DFT results

compound  case  theory  remark  mean ICOHP of the intact back bonds to Ir, O before the modification (surface Ir bonded to 1 Cl of the added atoms) [eV]  mean ICOHP of the intact back bonds to Ir, O after the modification (surface Ir bonded to 1 Cl of the added atoms) [eV]
Ir(111), with a quarter layer of O in fcc hollows (2×2), after adsorbing 7.9 Cl per nm²  1.02 nm² cell  r2SCAN+rVV10  from a provisional projection  -1.57  -1.54